DFT results

monoclinic BaV2O4(SeO3)2·H2O (No. 14)
functional: r2SCAN
electron effective mass mn* (density of states): 4.1 m_e
CB effective density of states at 300 K: 2.1e+20 cm⁻³
energy separation to the next conduction band: 0.00 eV
valence-band hole effective mass: 11 m_e
mdh*: 11 m_e
300 K effective density of valence-band states NV: 9.2e+20 cm⁻³

trigonal MnCd2Rb3Br9 (No. 164)
functional: r²SCAN+U+rVV10
electron effective mass mn* (density of states): 0.23 m_e
CB effective density of states at 300 K: 2.8e+18 cm⁻³
separation between the lowest conduction band and the next one of the same spin: 1.70 eV
valence-band hole effective mass: 0.66 m_e
mdh*: 1.4 m_e
300 K effective density of valence-band states NV: 4.2e+19 cm⁻³

orthorhombic CsSb (cesium monoantimonide) (No. 19)
functional: r²SCAN+rVV10
electron effective mass mn* (density of states): 0.56 m_e
CB effective density of states at 300 K: 1e+19 cm⁻³
energy separation to the next conduction band: 0.35 eV
valence-band hole effective mass: 0.98 m_e
mdh*: 2.2 m_e
300 K effective density of valence-band states NV: 7.9e+19 cm⁻³

trigonal InTmPbCl6 (No. 163)
functional: r²SCAN+rVV10
electron effective mass mn* (density of states): 1.3 m_e
CB effective density of states at 300 K: 3.7e+19 cm⁻³
energy separation to the next conduction band: 0.03 eV
valence-band hole effective mass: 2.4 m_e
mdh*: 2.9 m_e
300 K effective density of valence-band states NV: 1.2e+20 cm⁻³